Calculations on La3Ir2In4 in P-6 with r2SCAN meta-GGA yield a formation energy of -0.75 eV per atom.